Simulation summary

DFT-PBEsol predicts that a (110) slab of indium(III) phosphide (around 8 angstroms thick, outermost phosphorus swapped out for bismuth) has an ionization energy of 3.60 eV. WC predicts that a monoclinic ordered GeS₀.₅Te₀.₅(010) slab in Cm, monoclinic (6.0 Å thick) has an ionization energy of 4.97 eV. optB88-vdW predicts that a free-standing 2D crystal of trigonal MoSeTe in P-3m1, trigonal (2L) has an ionization energy of 5.67 eV. PBE+D3 gives a free-standing 2D crystal of trigonal ordered GaTe₀.₅Se₀.₅ in P-3m1, trigonal (2L) an ionization energy of 5.33 eV.